Ba2Ag2ThSe5 [C2/m, #12] by r2SCAN+rVV10 => electron mass (at 5° from [10−1]) 0.41 m_e, electron mass (along b) 0.44 m_e, electron mass (at 16° from [101]) 1.5 m_e
La3Pt2Ag2Ge4 [Immm, #71] by DFT (r2SCAN) => volume 22.1 Å³ per atom
MnFe4B2P [I4/mcm, #140] by DFT (r2SCAN) => states at the Fermi level per eV per atom of its element (Mn 3d) 0.48, states at the Fermi level per eV per atom of its element (Fe 3d) 0.82, states at the Fermi level per eV per atom of its element (B 2p) 0.20, states at the Fermi level per eV per atom of its element (P 3p) 0.16
TaNb2B6 [P6/mmm] by DFT (r2SCAN) => mean Bader basin volume (Ta) 11.3 Å³, mean Bader basin volume (Nb) 11.4 Å³, mean Bader basin volume (B) 8.1 Å³